Computed values

Formula, Symmetry, Case, Method, Remark, Result
Hf2N7Ti3Zr2, R3m, "O-on-N substitution (site 2 of 7), 14.3% O substitution", DFT (r2SCAN), -, density of states within about 0.4 eV of the Fermi level 0.383 states/eV per atom
Al9Cu2Pt4, P3m1, "neutral missing Pt atom (site 1 of 4), supercell size: 45 atoms", BEEF-vdW, -, density of states within about 0.4 eV of the Fermi level 0.207 states/eV per atom
CuLaO3, R-3c, -, r2SCAN+D3(BJ)-ATM, -, density of states within about 0.4 eV of the Fermi level 0.235 states/eV per atom
Ir3Co4Ag, P2/m, "Mn substituting for Co (site 1 of 3), 1 in 16", TM, -, density of states within about 0.4 eV of the Fermi level 1.132 states/eV per atom; spin polarisation near the Fermi level -31.11 %; net spin moment of the cell 34.23 μB; largest spin moment on one atom 3.324 μB
MgPd4Sn2, R-3m, "Cu substituting for Pd (5-fold site), 1 in 16", hybrid DFT (HSE06), -, density of states within about 0.4 eV of the Fermi level 0.347 states/eV per atom
Ba2Ga3In5, P-4m2, "neutral missing Ga atom (4-fold site), supercell size: 30 atoms", WC, -, density of states within about 0.4 eV of the Fermi level 0.312 states/eV per atom
CuNi2Ru, Cm, -, GAM, -, density of states within about 0.4 eV of the Fermi level 1.298 states/eV per atom; spin polarisation near the Fermi level -32.59 %; largest spin moment on one atom 0.717 μB
BaLaO, P4/nmm, "Se-on-O substitution, substituted fraction x = 1/8", DFT (r2SCAN), doubtful: a reported test of magnetic order or of stability may not show what is said of it, density of states within about 0.4 eV of the Fermi level 1.006 states/eV per atom